DFT results

With DD-PBE0 on HSE06 geometries, we obtain for As on O's site in monoclinic HfO2 (space group P21/c) (charge +2, spin 1/2, on the O site with 3 Hf at a mean 2.08 Å, about C1 symmetry, nucleus: As with 1 O at 1.91 Å and 3 Hf at 2.56 to 2.83 Å, part of the defect and with the most spin) (remark: this charge is never the stable one) a quadrupole coupling eQVzz/h of ⁷⁵As of -374 MHz and a net spin on the atom (in its Voronoi cell) of 0.513 electrons.
Calculations on the gas-phase silylation Ti(CH3)Cl3 + Si2H6 → Ti(SiH3)Cl3 + SiH3CH3 with PBE0-D3(BJ)//ωB97X-D3(BJ) (remark: not checked against measurements) yield a reaction enthalpy at 298 K of 6.3 kJ/mol.
Calculations on the reaction [C2H3O2]* + Hf(OtBu)4 → OtBu* + [C2H3O2]Hf(OtBu)3* (Hf(OtBu)4 = tetrakis(tert-butoxo)hafnium) at a full inhibitor layer of acetic acid (bound by AcOH → C2H3O2* + ½ H2; 7.4 per nm²) on clean (110) facet of W (1.48 nm² surface unit cell) with rev-vdW-DF2//r2SCAN+rVV10 (remark: not checked against measurements; a surface atom is drawn up, over an unknown barrier; from a constrained structure, not a true saddle) yield a transition-state energy (relative to the separated reactants) of 7.99 eV and an activation barrier (from the adsorbed state) of 8.61 eV.
Calculations on the Σ25 (430)[001] symmetric tilt grain boundary in fcc Au with r2SCAN (remark: not checked against measurements; may depend on the cell's size) yield a work of separation to the crystal's plain, relaxed faces of 1.94 J/m².
Calculations on a C(Al) center in B3 AlAs ([defect] = 1×10²⁰ cm⁻³, q = +1, ignoring scattering from mobile carriers) with r2SCAN + T-matrix and Boltzmann transport (remark: this method missed its lab check on dopants that give free carriers; the defect's scattering is probably a little low) yield a mean phonon-defect scattering rate from the force-constant change alone (0.5 THz) of 0.0043 ns⁻¹, a mean phonon-defect scattering rate from the force-constant change alone (1 THz) of 0.10 ns⁻¹, a mean phonon-defect scattering rate from the force-constant change alone (1.5 THz) of 0.94 ns⁻¹, a mean phonon-defect scattering rate from the force-constant change alone (2 THz) of 6.5 ns⁻¹, a mean phonon-defect scattering rate from the force-constant change alone (3 THz) of 62 ns⁻¹ and a mean phonon-defect scattering rate from the force-constant change alone (4 THz) of 83 ns⁻¹.
Calculations on the gas-phase reaction SnCl₄ + CH₃OH → Sn(CH₃O)Cl₃ + HCl with PW6B95-D3(BJ)//ωB97X-D3(BJ) (remark: the same calculation in ωB97M-V missed its lab check on activation energies; the saddle lies below the separated products) yield an activation enthalpy at 298 K (from separated reactants, singlet path) of 50.5 kJ/mol.
Calculations on an isolated pair of neutral He and Si atoms (lowest electronic state found, head-on collision, by centre-of-mass energy) with scalar-relativistic r2SCAN (remark: not checked against measurements) yield a distance of closest approach (at 1 eV) of 1.537 Å, a distance of closest approach (at 3 eV) of 1.239 Å, a distance of closest approach (at 10 eV) of 0.972 Å, a distance of closest approach (at 30 eV) of 0.753 Å, a distance of closest approach (at 100 eV) of 0.522 Å and a distance of closest approach (at 300 eV) of 0.3162 Å.
Calculations on Mo/N-terminated β-Mo₂N(001) with adsorbed CH₃OH with detailed balance with unit sticking on optB88-vdW//rev-vdW-DF2 (remark: the same calculation in rev-vdW-DF2 missed its lab check on binding energies) yield a log10 of the desorption rate constant in s⁻¹ (200 °C) of 6.0, a log10 of the desorption rate constant in s⁻¹ (300 °C) of 7.7 and a log10 of the desorption rate constant in s⁻¹ (400 °C) of 8.9.
Calculations on a Ga atom (bonded to 5 O; 3.87 Å from the defect) at interstitial H (charge +1; as a hydroxyl; nearest metals Zn at 2.4 Å, Zn at 2.5 Å, Ga at 2.6 Å, Zn at 2.7 Å and In at 2.7 Å) in amorphous phase of In-Ga-Zn-O with 1:3:2 cation stoichiometry with HSE06 on r2SCAN geometries (remark: such values missed their lab check; a learned potential made the glass) yield a quadrupole coupling C_Q of ⁷¹Ga of -20.3 MHz.
With r2SCAN, we obtain for an O vacancy holding one H in amorphous In-Ga-Zn oxide (In:Ga:Zn = 1:1:2) (charge +1, with H bonded to Zn at 1.69 Å, Zn at 1.72 Å, and 2.60 Å from the nearest O) (remark: a learned potential made the glass; this method's wavenumbers just missed their lab check) a highest harmonic wavenumber of H of 1484 cm-1 and a Bader charge of H of -0.46 e.
With LAK on r2SCAN geometries, we obtain for an O atom (bonded to 2 In and 1 Ga; 3.25 Å from the defect) at an O vacancy (charge 0; the missing O was bonded to 3 In; nearest metals In at 1.8 Å, In at 2.2 Å, In at 2.3 Å, In at 2.8 Å and Ga at 3.8 Å) in amorphous indium-gallium oxide (3:1 In:Ga) (remark: such values missed their lab check; a learned potential made the glass) a quadrupole coupling C_Q of ¹⁷O of 5.30 MHz.
With ωB97X-D3(BJ), we obtain for the gas-phase ligand exchange Ti(CH3)2Cp2 + AlH3 → TiH(CH3)Cp2 + AlH2(CH3) a Ti-C distance (reacting bond in the first reactant) of 2.14 Å, a Ti-C Mayer bond order (reacting bond in the first reactant) of 1.11, a Hirshfeld charge on the Ti in the first reactant of 0.34 e, a Al-H distance (reacting bond in the second reactant) of 1.59 Å, a Al-H Mayer bond order (reacting bond in the second reactant) of 0.95 and a Hirshfeld charge on the Al in the second reactant of 0.49 e.
Calculations on gaseous Nb(OEt)2 (name: diethoxoniobium) with binary-encounter-Bethe (BEB) theory on Hartree-Fock orbitals with an ωB97M-V threshold (remark: not checked against measurements; Hartree-Fock's electronic state may differ from DFT's) yield an electron-impact ionization rate coefficient (Maxwellian electrons, kT = 2 eV) of 1.1e-15 m³/s, an electron-impact ionization rate coefficient (Maxwellian electrons, kT = 3 eV) of 5.8e-15 m³/s, an electron-impact ionization rate coefficient (Maxwellian electrons, kT = 5 eV) of 2.9e-14 m³/s and an electron-impact ionization rate coefficient (Maxwellian electrons, kT = 10 eV) of 1.3e-13 m³/s.
With r2SCAN-D4//PBE0-D3(BJ), we obtain for the gas-phase reaction Ge(vinyl)Cl3 → GeHCl3 + C2H2 (remark: not checked against measurements) a reaction enthalpy at 298 K of 191.0 kJ/mol.
With rev-vdW-DF2, we obtain for orthorhombic RuI₃ (space group Pmmn) a highest phonon frequency, without LO-TO splitting of 230 cm-1, a zero-point energy of 0.021 eV/atom and a vibrational entropy at 298 K per mole of formula units of 179.7 J/(mol K).
With PBEsol, we obtain for Sc5Sn3 (space group P63/mcm) (r2SCAN structure) a ballistic conductance per area (across the (0001) plane) of 0.223 ×10¹⁵ S/m², a ballistic conductance per area (across the (10-10) plane) of 0.193 ×10¹⁵ S/m², a ballistic conductance per area (across the (11-20) plane) of 0.192 ×10¹⁵ S/m² and a ballistic conductance per area (across the (10-11) plane) of 0.214 ×10¹⁵ S/m².